Computed values

With DFT (r2SCAN), we obtain for Ge replacing Cu at the Σ5 [001](310) symmetrical tilt boundary of fcc Cu (germanium at an areal density of one atom per 0.20 nm² of interface, tensile loading normal to the interface at 0 K, transverse lattice held constant, 40-site bicrystal with a minimum width of 3.6 Å and interfaces 12 Å apart, strain based on the impurity-free bicrystal's length) a maximally elongated Cu–Cu bond length at maximum stress of 3.91 Å, a radius of the largest void, to the nearest nucleus, at the highest stress of 2.2 Å and a maximum sideways shift between adjacent atoms at the stress peak of 0.4 Å.